First-principles data

LaSeO3F (#11), (010) surface plane, film thickness 11.1 Å; vdW-DF3-opt2 (remark: doubtful: it includes the strain energy of another functional's geometry); surface energy σ 0.5 J/m2
MnCo2 (#63), (010) surface plane, film thickness 6.3 Å; DFT-PBEsol; surface energy σ 3.5 J/m2
Au9Sn (#12), (010) surface plane, film thickness 8.3 Å; DFT-PBEsol; surface energy σ 1.0 J/m2
Mg3Y3Zn2Al (#189), (10-10) surface plane, film thickness 6.6 Å; hybrid DFT (HSE06) (remark: doubtful: it includes the strain energy of another functional's geometry); surface energy σ 1.3 J/m2